Simulation summary

[optB88-vdW] (11-20) theta-tantalum nitride surface, film 7.3 angstroms in thickness: E_vac − E_F = 4.70 eV; vs lab value: TaN (phase not stated): work function = 4.3 eV (film, approximate, gate metal)
[HSE06] (11-20) Sc2AuGa3 surface (P3m1, no. 156), film 8.6 angstroms in thickness: calculated bandgap energy = 0.00 eV
[HLE16] InAlSe2 (P-1): hole effective mass m_h* harmonically averaged over directions = 0.464 mₑ
[MACE-MPA-0 (machine-learned potential)] Pb3Ti2SnO9 (Cm, no. 8): volume = 13.6 Å3/atom
[HSE06] CoNiZnGe (F-43m, no. 216): calculated bandgap energy = 0.00 eV
[PBEsol] (11-20) MgYbGa4 surface (P-6m2, no. 187), film 8.7 angstroms in thickness: DOS within ~0.2 eV of E_F = 0.755 states/eV per atom
[MACE-MPA-0 (machine-learned potential)] CdGa2SiO6 (P-3m1, no. 164), point defect Cd_Ga (q = 0), pure-element reservoirs, 40-atom supercell: formation enthalpy = 3.56 eV
[r²SCAN] (10-11) Mg2In7 surface (P-31m, no. 162), film 8.4 angstroms in thickness: average nearest-neighbour interatomic distance = 2.978 angstrom, film thickness (nucleus to nucleus) = 5.881 angstrom, shortest interatomic distance d_min = 2.966 angstrom
[PBEsol] Pd2CuSn (P4/mmm, no. 123), point defect v_Sn (q = 0), 32 atoms per supercell (remark: doubtful: the average over energy may be far from the value at the Fermi level itself, and can even change the other way): DOS within ~0.4 eV of E_F = 0.333 states/eV per atom
[r²SCAN+D3(BJ)] ordered PtSe1.5Te0.5 (Pm, no. 6), point defect v_Se (q = 0) (site 3 of 3), 24 atoms per supercell: DOS within ~0.4 eV of E_F = 0.324 states/eV per atom
[HSE06] ordered HfS1.6Se0.4, freestanding sheet: calculated largest energy gap near the Fermi level = 1.880 eV, calculated ε(lowest unoccupied) − ε(highest occupied) = 1.880 eV
[BEEF-vdW] L10 NiFe (P4/mmm), Ge substituting for Fe, 1 in 16: DOS within ~0.4 eV of E_F = 0.744 states/eV per atom, near-E_F spin polarization = -49.52 %, total magnetic moment per cell = 48.95 μ_B, largest local spin magnetic moment μ_spin = 2.664 μ_B